We ran r²SCAN+rVV10 on the (110) surface of Na2Mo3Te4 (space group P-1) and found that its γ_surf is 0.48 J m-2.
When PbZrO4 (space group P2/c) is calculated with DFT (r2SCAN), the calculated band gap Eg is 2.28 eV.
When PoS2 (space group P-3m1) is calculated with rev-vdW-DF2, the ρ is 5.80 g/cm3.
We ran RPBE on Ni3Pt13Cu2(313) surface (space group Cmmm) and found that its oxygen adsorption energy calculated with the RPBE functional is 0.80 eV, its energy of adsorption of OH (GGA-RPBE) is 0.39 eV and its relative adsorption energy Ead(O) − Ead(OH) at the RPBE level is 0.40 eV.